First-principles data

Within r2SCAN meta-GGA, Ba2 Cl1 In1 O3 [P4/nmm] (300 K) is found to have a lattice thermal conductivity of 2.1 W/(m K), an isotopically pure lattice thermal conductivity of 2.1 W/(m K), a lattice thermal conductivity in 100 nm grains of 1.7 W/(m K), a lattice thermal diffusivity of 1.1 mm²/s, an isochoric heat capacity of 1.91 MJ/(m³ K) and a heat capacity weighted anharmonic linewidth percent of frequency of 5.4.
Within HSE06 + spin-orbit coupling, electrons in Ba1 F4 H2 O2 Te1 [Pmn21] (remark: The electrons are so heavy that they may hop rather than move in bands, which the calculation assumes) is found to have a Seebeck coefficient at 600 K (doping 1e+18 per cm³) of -801 μV/K, a Seebeck coefficient at 600 K (doping 1e+19 per cm³) of -602 μV/K, a Seebeck coefficient at 600 K (doping 1e+20 per cm³) of -404 μV/K and a Seebeck coefficient at 600 K (doping 1e+21 per cm³) of -202 μV/K.
Within r2SCAN + spin-orbit coupling, electrons in C14H8Ag2N8 [P-1] is found to have a Seebeck coefficient at 900 K (doping 1e+18 per cm³) of -691 μV/K, a Seebeck coefficient at 900 K (doping 1e+19 per cm³) of -493 μV/K, a Seebeck coefficient at 900 K (doping 1e+20 per cm³) of -296 μV/K and a Seebeck coefficient at 900 K (doping 1e+21 per cm³) of -102 μV/K.
Within r2SCAN meta-GGA, YMg2Ni9 [R-3m] (remark: without LO-TO splitting) is found to have a top optical phonon of 337 cm⁻¹.
Within r2SCAN+rVV10, Au1 Ba1 Bi1 Sr1 [F-43m] is found to have a mean phonon frequency (Ba) of 82 cm-1, a mean phonon frequency (Sr) of 89 cm-1, a mean phonon frequency (Au) of 32 cm-1 and a mean phonon frequency (Bi) of 68 cm-1.
CaAl2SiO6 [Cc] was studied in r2SCAN meta-GGA (remark: signs depend on the cell's orientation), where its Pockels coefficient (r21) equals -0.15 pm/V, its Pockels coefficient (r33) equals 0.10 pm/V, its Pockels coefficient (r42) equals 0.09 pm/V and its Pockels coefficient (r53) equals 0.08 pm/V.
Electrons in B12 C2 Mg1 [Imma] was studied in r2SCAN + spin-orbit coupling, where its highest power factor over relaxation time (300 K) equals 16 ×10¹⁰ W/(m K² s), its highest power factor over relaxation time (600 K) equals 36 ×10¹⁰ W/(m K² s) and its highest power factor over relaxation time (900 K) equals 53 ×10¹⁰ W/(m K² s).
Within r2SCAN meta-GGA, Sr3CaPtO6 [R-3c] (at 300 K) is found to have a frequency below which heat is carried (50%) of 73 cm-1 and a frequency below which heat is carried (90%) of 152 cm-1.